DFT results

compound & symmetry & method & formation energy [eV per atom] \\
\hline
intermetallic Au$_{2}$SnBi & P3m1, no. 156 & BEEF-vdW & -0.1 \\
BaPbMo$_{2}$O$_{8}$ (barium lead molybdenum oxide) & I$\bar{4}$, no. 82 & r²SCAN & -2.4 \\